Simulation summary

Calculations on H transfer from NH₃* to hfac* to form Hhfac* and NH₂* on the Ir(211) surface (Hhfac: hexafluoroacetylacetone (enol), hfac: hexafluoroacetylacetonate) with rev-vdW-DF2 (remark: not checked against measurements) yield a ΔE of reaction with adsorbates at infinite separation of -0.20 eV.

Calculations on the Si interstitial in wurtzite AlN in P6₃mc, no. 186 (defect charge of +2) with DFT-HSE06 yield a distance between Si and its 3 nearest N neighbours of 1.79 angstrom, a distance between Si and its 3 nearest Al neighbours of 2.38 angstrom and an interatomic distance r between Si and its 4th–6th closest Al atoms of 2.41 angstrom.

With HSE06 on r2SCAN geometries, we obtain for an H atom (neighbours Ga at 1.70 Å (which has 3 O), Ga at 1.73 Å (3 O); nearest O at 2.66 and 2.69 Å) at an O vacancy holding one H (charge 0; as H on metal; the missing O was bonded to 2 Ga and 1 Zn; nearest metals Ga at 1.8 Å, Ga at 2.0 Å, Zn at 2.4 Å, Ga at 3.6 Å and Ga at 3.7 Å) in amorphous Ga-Zn oxide (Ga:Zn = 1:1) (remark: a learned potential made the glass; this form is never the stable one in HSE06) a site-projected s spin magnetisation (PAW sphere) of 0.017 electrons.

Calculations on the aqueous cleavage of the Si-Si bond of Si(SiH3)F2-SiH3 (a cluster model of silicon) by water (helped by F⁻) (3 further explicit waters, etchant at 1 mol/L, associative path) with ωB97M-V/C-PCM//B3LYP-D4 (remark: this method missed its lab check; in ωB97M-V/SMD it lies below a neighboring minimum, so is no barrier from that side) yield a G_rel of the 3rd TS (H transfer, T = 25 °C, zero at separated reactants) of 30.7 kJ/mol.

With r2SCAN+rVV10, we obtain for a single Rh adatom at a B step (with a triangular microfacet), with Al in every second site of its edge, of Rh(111) (remark: the adatom is metastable, as it's lower once it enters or rearranges the surface; the slab's magnetism may be an artefact; the added element's arrangement is assumed) an energy change on moving from the terrace to the foot of the step of -0.914 eV.

Calculations on a surface Al atom (bonded to 3 O, and to O of the adsorbate; 0.3 Å above the adsorbate-free surface's top heavy atom) beside intact adsorbed EtCOOH on clean (0001) face of Al₂O₃ in the alpha phase (surface concentration Γ = 0.73 nm⁻²) with r2SCAN ΔSCF on r2SCAN+rVV10 geometries (remark: at best metastable, as a reacted form is lower) yield an Al 2p3/2 CLS relative to the substrate component of -0.13 eV, an Al 2p3/2 BE shift from the substrate line (initial-state part only) of -0.57 eV and an Al 2p3/2 XPS shift due to final-state effects, measured from the substrate's own peak of 0.44 eV.

Calculations on the reaction MoCl5 → MoCl4* + Cl* at a full inhibitor layer of CF3COOH (bound by CF3COOH → C2OF3* + O* + ½ H2; 3.9 per nm²) on bare (110) face of molybdenum (cell footprint 1.54 nm²) with rev-vdW-DF2//r2SCAN+rVV10 (remark: not checked against measurements; a product has no bond to the surface, and might desorb; the inhibitors move aside, over an unknown barrier) yield a reaction energy to the adsorbed products, relative to the separated reactants of -1.30 eV.

With ωB97X-D3(BJ), we obtain for the reactant complex of the gas-phase ligand exchange RhF6 + AlCl3 → RhClF5 + AlCl2F (quartet) a d(Al–F) for the bond formed by the reaction of 1.81 angstrom and a Mayer bond order of the Al–F bond formed in the reaction of 0.61.

With HSE06 on r2SCAN geometries, we obtain for an O vacancy holding one H (charge 0; as H on metal; the missing O was bonded to 1 Ga and 3 Zn; nearest metals Zn at 1.7 Å, Zn at 1.9 Å, Zn at 2.3 Å, Ga at 2.7 Å and Zn at 3.3 Å) in amorphous Ga-Zn oxide (Ga:Zn = 1:2) (remark: not checked against measurements; a learned potential made the glass; this form is never the stable one in HSE06) a second-moment width √M_2 of the full In, Ga and H ESR hyperfine envelope of 97.2 mT, a second-moment width √M_2 of the full In, Ga and H ESR hyperfine envelope omitting the nucleus with the largest share of M_2 of 0.7 mT and a normalized participation ratio of the spin density (~160-atom cell) of 0.040.

Calculations on the InCl₂⁻ + F dissociation channel of electron attachment to an isolated InFCl₂ molecule with CCSD(T)//ωB97X-D3(BJ) (remark: not checked against measurements) yield a thermodynamic threshold energy at 0 K of 1.18 eV.

Calculations on the gas-phase reaction [AlH2(NMe2)]2 → 2 AlH2(NMe2) with PBE0-D3(BJ) (remark: not checked against measurements) yield an enthalpy change of dissociation at 298 K of 230.1 kJ/mol and a ΔrS(298 K, 1 bar) of 191 J/(mol K).

Calculations on Al(CH₃)₂Cl adsorbed on the Cu(111) surface with optB88-vdW//rev-vdW-DF2 (remark: the same calculation in rev-vdW-DF2 missed its lab check on binding energies) yield a harmonic ΔG_ads at 200 °C, 10 Pa of 0.20 eV, a harmonic ΔG_ads at 300 °C, 10 Pa of 0.46 eV and a harmonic ΔG_ads at 400 °C, 10 Pa of 0.72 eV.

Calculations on a primary Si recoil in SiO₂ (α-quartz prototype, PKA CN = 4 (O), N = 180 atoms, T = 0 K, v_0 along [-0.76 1 -0.24 0.7], 9° to a PKA→neighbor bond, impact parameter b = 0.2 Å for O 1.6 Å downrange) with r2SCAN molecular dynamics yield a highest kinetic energy reached by any atom except the primary knock-on atom after a recoil of 29.7 eV of 16.3 eV.

Calculations on the decomposition of chemisorbed or physisorbed CH₃N(C)CHCH to surface-bound CH₃N(C)CHC and H on Al/Co-terminated CoAl(110) with optB88-vdW//rev-vdW-DF2 (remark: not checked against measurements; the program warned about an electronic state) yield a ΔE of reaction with adsorbates at infinite separation of -0.36 eV.

Calculations on a Ga atom (bonded to 5 O; 2.51 Å from the defect) at interstitial H (charge -1; as a hydroxyl; nearest metals Ga at 2.5 Å, Ga at 2.5 Å, Zn at 2.6 Å, Zn at 3.0 Å and In at 3.3 Å) in amorphous InGaZnO₄ with HSE06 on r2SCAN geometries (remark: such values missed their lab check; a learned potential made the glass; it may ionize in a larger cell; metals trap two of the electrons, and in HSE06 such forms are almost never as stable as charge +1; includes a lasting rearrangement of the glass) yield a C_Q(⁷¹Ga) of -12.3 MHz.

Calculations on C₂H₆ on an otherwise clean Ni(111) surface (coverage 1.20 × 10¹⁴ cm⁻², molecular state) with vdW-DF2 (remark: the same calculation in r2SCAN+rVV10 missed its lab check) yield an E_ads (negative for stable adsorption) of -0.21 eV.

Calculations on the asymmetric 35.4° grain boundary (1 -4 1)/(-11 -4 5) (Σ27) in CsCl-type RuAl with DFT-r2SCAN yield an interfacial excess volume per unit area of 0.39 angstrom, a shortest aluminum-aluminum distance of 2.59 angstrom, a d_min(Al-Ru) of 2.34 angstrom and a shortest ruthenium-ruthenium distance of 2.50 angstrom.

Calculations on an O atom (bonded to 1 In, 2 Ga and 1 Zn; 3.14 Å from the defect) at an O vacancy (charge +2; the missing O was bonded to 2 In and 1 Ga; nearest metals Ga at 2.4 Å, In at 2.6 Å, Ga at 3.2 Å, In at 3.3 Å and Zn at 3.4 Å) in amorphous In-Ga-Zn oxide (In:Ga:Zn = 3:1:2) with DFT-r2SCAN (remark: not checked against measurements; a learned potential made the glass; without the cell's charged background, about 0.2 eV higher per unit of positive charge; with the core hole its sign may differ) yield an initial-state oxygen 1s core-electron binding energy minus its mean value in the film without defects of 0.04 eV and an initial-state ΔBE(O 1s) vs. the same atom without the defect of 0.31 eV.

With B2GP-PLYP-D3(BJ)//ωB97X-D3(BJ), we obtain for gaseous MoOClBr (name: bromochlorooxomolybdenum) (remark: the singlet is spin-contaminated, so the true gap is probably about twice this) a relative electronic energy of the singlet (triplet = 0) of 0.26 eV.

Calculations on Si-site Ni at the coincidence heterointerface of NiSi₂(111) and cubic (3C) SiC(111) with both surfaces terminated by Si (9:13 surface-cell coincidence at 13.9° rotation, SiC strained by 2.9% and 2.9%, one antisite atom per 1.13 nm²) with DFT-PBEsol (remark: not checked against measurements; an idealized interface, with no sites tried inside the SiC) yield a min E_seg vs. substitutional solute in bulk NiSi₂ (E_seg < 0: segregation favored) of 0.30 eV.

With transition-state theory on rev-vdW-DF2//r2SCAN+rVV10, we obtain for the etch step (*Si)2(*SiBr)SiBr + HBr(g) → (*Si)(*SiBr)SiBr2 + *SiH (HBr breaking the Si-Si back bond) on Si(100)-(2×1), with one Br on each dimer atom (1.18 nm² cell) (remark: r2SCAN+rVV10 missed its lab check on barriers; a higher saddle may lie on the way; other bonds change too) a log10 of the reaction rate per free site (s⁻¹) from the gas at 1 Torr and 25 °C of -29.3, a log10 of the reaction rate per free site (s⁻¹) from the gas at 1 Torr and 250 °C of -15.6, a log10 of the reaction rate per free site (s⁻¹) from the gas at 1 Torr and 600 °C of -8.2, a log10 of the rate coefficient in s⁻¹ for crossing the activation barrier from the adsorbed state, 25 °C of -22.6 and a log10 of the rate coefficient in s⁻¹ for crossing the activation barrier from the adsorbed state, 250 °C of -8.0.

Calculations on H₂O₂ adsorbed on the clean anatase TiO₂(101) surface (coverage 0.86 × 10¹⁴ cm⁻², molecular state) with rev-vdW-DF2//r2SCAN+rVV10 yield an E_ads (negative for stable adsorption) of -0.95 eV.

With harmonic transition-state theory on optB88-vdW//rev-vdW-DF2, we obtain for the fragmentation of adsorbed SiClOH into OH and SiCl adspecies on Si-terminated t-WSi₂(112) (remark: the same calculation in rev-vdW-DF2 missed its lab check on barriers; a lower minimum than the products' lies just after the saddle) a log10 of the reverse rate coefficient in s⁻¹ per surface site at 300 °C, for unit coverages of the reacting species of 7.3.

Calculations on a Mo-for-Y substitution in YAG (Al₅Y₃O₁₂) in Ia3̄d, no. 230 with DFT-HSE06 (remark: less sure for a partly filled d or f shell; the host's gap may be too narrow) yield an acceptor ionization energy (0/-1) of 5.26 eV and a (0/-1) defect level below the bottom of the conduction band of 1.04 eV.

Calculations on F bound to the Al vacancy in Al₃Ti in I4/mmm, no. 139 (lowest-energy V_Al site, F coordination: 2 Ti + 2 Al, incl. E_f(V_Al), μ_F from HF with H₂ released, μ_Al from pure Al) with r2SCAN+rVV10 on rescaled r2SCAN geometries (remark: not checked against measurements) yield an E_sol (no ZPE) of 2.10 eV and an energy of solution corrected for zero-point vibrations using r2SCAN frequencies of 2.03 eV.

With HSE06 on r2SCAN+rVV10 geometries, we obtain for La/Ta co-doped tetragonal ZrO₂ (P42/nmc) with 6.25% La and 6.25% Ta on the cation sites (zero pressure, one Zr₂₈La₂Ta₂O₆₄ SQS) (remark: the same calculation in r2SCAN+rVV10 missed its lab check) an energy relative to the polar o-phase (Pca2_1) of 12.1 meV per formula unit.

With HSE06 on r2SCAN geometries, we obtain for a Zn atom (bonded to 4 O; 2.33 Å from the defect) at interstitial H (charge -1; as a hydroxyl; nearest metals In at 2.3 Å, Zn at 2.3 Å, In at 2.4 Å, In at 2.5 Å and In at 2.9 Å) in indium zinc oxide (amorphous, 2 In per 1 Zn) (remark: such values missed their lab check; a learned potential made the glass; it may ionize in a larger cell; metals trap two of the electrons, and in HSE06 such forms are almost never as stable as charge +1; includes a lasting rearrangement of the glass) a ⁶⁷Zn quadrupolar coupling constant C_Q of 18.1 MHz.

With LDA on r2SCAN+rVV10 geometries, we obtain for a free-standing (001) film of 4 cation layers cut from polar orthorhombic (Pca21) ZrO2 (polar axis c, with 1 × (OH⁻ added on the positive face and H⁺ added on the negative face) per 27 Å² cell) (remark: not checked against measurements; rough, as the bare film leaves this phase) a reaction energy relative to the bare film per pair of charges added to the surfaces, with uptake of H₂O (negative if favorable) of -1.587 eV.

Calculations on an As dangling bond (backed by one As, one Ga and one In) near the interface of Al2O3 on As-terminated In0.5Ga0.5As(001) (1.3 Å into the In0.5Ga0.5As from interface 1, the upper As-terminated (001) face of In0.5Ga0.5As against Al2O3, total charge 0, reaction: As-H + H′2 → As-H′ + HH′) with RPBE + transition-state theory with a kT/h prefactor (remark: one path at one site in one model; not checked against measurements) yield a common logarithm of the forward rate coefficient in s⁻¹, with zero-point correction, at 125 °C of -11.7, a common logarithm of the forward rate coefficient in s⁻¹, with zero-point correction, at 400 °C of -1.4, a base-10 logarithm of the reverse rate constant (s⁻¹) including zero-point energy at 125 °C of -6.2 and a base-10 logarithm of the reverse rate constant (s⁻¹) including zero-point energy at 400 °C of 1.9.

With collision theory for hard spheres 5 Å across, we obtain for the gas-phase abstraction Al(N(CH3)2)3 + OH → Al(CH3NCH2)(N(CH3)2)2 + H2O (remark: not checked against measurements; no saddle was found, and the real rate may be far lower; the pair may be trapped as a complex) a log10 of an upper limit on the rate constant (cm³ molecule⁻¹ s⁻¹) at 100 °C in the high-pressure limit of -9.2, a log10 of an upper limit on the rate constant (cm³ molecule⁻¹ s⁻¹) at 200 °C in the high-pressure limit of -9.2, a log10 of an upper limit on the rate constant (cm³ molecule⁻¹ s⁻¹) at 300 °C in the high-pressure limit of -9.2 and a log10 of an upper limit on the rate constant (cm³ molecule⁻¹ s⁻¹) at 400 °C in the high-pressure limit of -9.1.

With r2SCAN+rVV10, we obtain for the etch step *WF4 + *F → WF5(g) (the W is an adatom, and takes F from the terrace) on W(110) with 0.9 F per nm² on its terrace (1.13 nm² cell) (remark: the open-shell product is less sure) a ΔZPE of reaction with the products at infinite separation of -0.03 eV.

Calculations on the aqueous equilibrium [Ru(H2O)6]³⁺ + HPO4²⁻ ⇌ [Ru(HPO4)(H2O)5]⁺ + H2O (ligand, in any protonation state: phosphate) with ωB97M-V/SMD//B3LYP-D4 with 12 explicit outer waters (remark: this method missed its lab check; the method's mean absolute error on like measurements is 1.8 log units) yield a log K for binding at 25 °C of 9.1 and a ΔG° of reaction at 25 °C of -51.9 kJ/mol.